When TaTi (Pm-3m) is calculated with DFT (PBE), the theoretical density is 10.85 g/cc, the mean nearest-neighbour (NN) spacing is 2.833 Å, the average distance from Ta to its 8 nearest neighbors is 2.833 Å and the average distance from Ti to its 8 nearest neighbors is 2.833 Å.